Calculated properties

nitrogen dangling bond with three Ga neighbours plus an added H atom, near the interface of a HfO₂ on GaN(0001) stack, 1.2 Å into the GaN from its (000-1) nitrogen-face interface with HfO₂ (interface 2) / r2SCAN (remark: one site in one model; this method missed its lab check) / length of the N-H bond, charge 0 1.025 Å / harmonic N-H bond-stretching frequency, q = 0 3347 cm⁻¹ / N-H stretch wavenumber with anharmonic correction, charge 0 3175 cm⁻¹ / harmonic N-D bond-stretching wavenumber, charge state q = 0 2446 cm⁻¹ / anharmonic ν(N-D), q = 0 2353 cm⁻¹
O on N's site with added H near the interface of Si3N4 on the polar faces of GaN, 3.9 Å into the GaN from its (0001) gallium-face interface with Si₃N₄ (interface 1) / r2SCAN (remark: one site in one model; this method missed its lab check) / length of the N-H bond, charge +2 1.012 Å / harmonic N-H bond-stretching frequency, q = +2 3529 cm⁻¹ / N-H stretch wavenumber with anharmonic correction, charge +2 3385 cm⁻¹ / harmonic N-D bond-stretching wavenumber, charge state q = +2 2579 cm⁻¹ / anharmonic ν(N-D), q = +2 2501 cm⁻¹
C on Ga's site with added H near the interface of Al2O3 on GaN(0001), 3.3 Å into the GaN from interface 1, the Ga face, (0001), of GaN against Al2O3 / r2SCAN (remark: one site in one model; the passivant doesn't stay bonded at the defect; this method missed its lab check) / length of the N-H bond, charge +2 1.009 Å / harmonic N-H bond-stretching frequency, q = +2 3567 cm⁻¹ / N-H stretch wavenumber with anharmonic correction, charge +2 3408 cm⁻¹ / harmonic N-D bond-stretching wavenumber, charge state q = +2 2606 cm⁻¹ / anharmonic ν(N-D), q = +2 2521 cm⁻¹
Mg on Ga's site with added H near the interface of pseudomorphic Al0.25Ga0.75N on GaN(0001), 3.7 Å into the GaN from its (0001) gallium-face interface with Al₀.₂₅Ga₀.₇₅N (interface 1) / r2SCAN (remark: one site in one model; this method missed its lab check) / length of the N-H bond, charge 0 1.024 Å / harmonic N-H bond-stretching frequency, q = 0 3333 cm⁻¹ / N-H stretch wavenumber with anharmonic correction, charge 0 3164 cm⁻¹ / harmonic N-D bond-stretching wavenumber, charge state q = 0 2436 cm⁻¹ / anharmonic ν(N-D), q = 0 2345 cm⁻¹